Computed values

Calculations on InFe$_{3}$Mg$_{2}$ (space group R$\bar{3}$m) with PBEsol+DMFT yield a largest lasting moment of a d shell in the paramagnet of 1.794 μB, a largest instantaneous moment of a d shell of 2.318 μB and a mass enhancement of the quasiparticles of 4.630.

With PBEsol, we obtain for Ruddlesden-Popper Sr2TiO4 (space group I4/mmm) (+3% uniaxial strain along [110]) (remark: doubtful) an electron effective mass of 0.61 m_e.